Computed values

- PdNiIn4 [Fmmm], zinc substituting for indium (ZnIn), 1 in 16: MS-B86bl (remark: doubtful: it includes the strain energy of another functional's geometry) ΔE_sub 0.2 eV
- ordered In0.25Ga0.5Al0.25Se [P3m1], lead substituting for aluminum (PbAl) (next to 1 In and 3 Se), 1 in 6: LDA (remark: doubtful) total spin magnetic moment of the cell 0.008 Bohr magnetons, max. atomic spin moment ms 0.002 Bohr magnetons
- D022 TaAl3: r2SCAN+rVV10 electronic density of states near the Fermi level (within about 0.4 eV) 0.163 states/eV per atom
- La2RuIrP2O2 [P-4m2], neutral ruthenium on the iridium site (RuIr), 32-atom cell, from the pure elements: HSE (remark: doubtful: it includes the strain energy of another functional's geometry) defect formation energy -0.3 eV
- In2GaP3 [Pmm2], antimony substituting for phosphorus (SbP) (site 4 of 4), 1 in 12: vdW-DF-C09 (remark: doubtful: it includes the strain energy of another functional's geometry) ΔE_sub 0.7 eV
- ZrPdIn2 (001) surface [Cmcm], 10.4 Å film: MS1 electronic density of states near the Fermi level (within about 0.2 eV) 0.608 states/eV per atom
- HfTiGe [I4/mmm]: r2SCAN+SOC electronic density of states near the Fermi level (within about 0.4 eV) 0.836 states/eV per atom
- Ta2NbNi3Al6 [Cm], neutral missing aluminum atom (VAl) (site 4 of 6), 36-atom cell, from the pure elements: PET-OMAD-S (machine-learned potential) defect formation energy 2.4 eV
- Fr3As [P63/mmc], neutral H interstitial, 24-atom cell: r²SCAN (remark: doubtful) electronic density of states near the Fermi level (within about 0.4 eV) 0.944 states/eV per atom
- ScTaO4 [Pmn2_1]: GGA-PBEsol (remark: without LO-TO splitting) top zone-centre optical mode 981 cm⁻¹
- TiPt2Al [P4/mmm], under -1% of biaxial strain in the (001) plane: MS-B86bl electronic density of states near the Fermi level (within about 0.4 eV) 0.625 states/eV per atom
- Sc6As3SeS2 [C2/m], neutral Sc-on-As antisite (site 2 of 2), 36-atom cell: r²SCAN mean radial displacement of the defect's first coordination shell (positive outward) 0.176 Å, maximum host-atom displacement Δr_max 0.512 Å
- Sc2NS [P63/mmc], neutral N vacancy, 32-atom cell: r²SCAN mean radial displacement of the defect's first coordination shell (positive outward) 0.088 Å, maximum host-atom displacement Δr_max 0.089 Å
- Sr2Ag3ZnAl4 [P-4m2]: LDA formation energy -0.3 eV atom⁻¹
- stannite Cu2CdGeTe4, scandium substituting for cadmium (ScCd), 1 in 4: r²SCAN unit cell dimension a 6.194 Å, c lattice constant 12.04 Å, mean distance between the dopant and its 4 nearest neighbours 2.808 Å, relative change in volume per atom 0.723 %
- ordered In0.75Ga0.25P0.25Sb0.75 (11-20) surface [R3m], 6.6 Å film: r²SCAN IP 5.0 eV